Within HSE06, Cu3ScSe3 (R-3) is found to have an electronic permittivity of 9.38, a lowest optical vibration at Γ of 59 cm⁻¹ and a highest vibration at Γ, with the longitudinal shift of 273 cm⁻¹.